First-principles data

At the DFT-LDA level, Si4GeSn3 (space group Cmm2) shows a density of states within about 0.2 eV of the Fermi level of 0.024 states/eV per atom.
According to TPSS, Pd10CdIn (space group C2/m) (remark: doubtful: it includes the strain energy of another functional's geometry) has a formation energy of -0.26 eV per atom.